{"formula": "1T-CoTe2", "xc": "r²SCAN", "magnetic moment [μB per atom]": 0.00}
{"formula": "GeSbSe4", "sg": "Pm", "xc": "r2SCAN+rVV10", "magnetic moment [μB per atom]": 0.00}
{"formula": "Sn5Ge4 (tin germanide)", "sg": "P3", "xc": "r²SCAN", "magnetic moment [μB per atom]": 0.00}
{"formula": "BaFe4As4", "sg": "P4/mmm", "xc": "GGA-PBEsol", "magnetic moment [μB per atom]": 0.00}
{"formula": "HgF2", "sg": "Cmce", "xc": "r²SCAN", "magnetic moment [μB per atom]": 0.00}
{"formula": "Mg7NiMn6O14 (magnesium nickel manganese oxide)", "sg": "P4mm", "xc": "r2SCAN+U", "magnetic moment [μB per atom]": 0.00}
{"formula": "Pd5Si2F2", "sg": "I4/mmm", "xc": "r²SCAN", "magnetic moment [μB per atom]": 0.00}
{"formula": "Bi3V16O32 (bismuth vanadium oxide)", "sg": "P1", "xc": "r2SCAN+U", "remark": "the magnetic order is undecided", "magnetic moment [μB per atom]": 0.45}
{"formula": "NaAgF2 (sodium silver fluoride)", "sg": "P63/mmc", "xc": "r²SCAN", "magnetic moment [μB per atom]": 0.00}
{"formula": "Zr2Fe", "sg": "I4/mmm", "xc": "r²SCAN", "magnetic moment [μB per atom]": 0.48}
{"formula": "Li2MgFeO4 (lithium magnesium iron oxide)", "sg": "P2/c", "xc": "r2SCAN+U", "magnetic moment [μB per atom]": 0.00}
{"formula": "Cs2RhO3 (cesium rhodium oxide)", "sg": "Immm", "xc": "r²SCAN", "remark": "the magnetic order is undecided", "magnetic moment [μB per atom]": 0.00}